crystal	space group	case	functional	remark	result
Si	Fd-3m	interstitial Zr at the 90° Shockley partial, Burgers vector 1/6⟨112⟩, line along ⟨110⟩, glide plane (111), core structure: glide set, with the double-period reconstruction, one defect per 15.4 Å of line	r²SCAN	not checked against measurements	core-site defect level (+1/0) above bulk E_v 0.37 eV; ε(+1/0) − E_VBM in the bulk 0.64 eV; ε(0/-1) − E_VBM in the bulk 0.70 eV
GaAs	F-43m	Cu on Ga's site at the As core of the Frank partial of vacancy type, Burgers vector 1/3⟨111⟩, line along ⟨110⟩, fault plane (111), lowest core structure found, one defect per 16.0 Å of line	r²SCAN	not checked against measurements	core-site defect level (0/-2) above bulk E_v 0.65 eV; ε(+1/0) − E_VBM in the bulk 0.01 eV; ε(0/-1) − E_VBM in the bulk 0.12 eV; ε(-1/-2) − E_VBM in the bulk 0.40 eV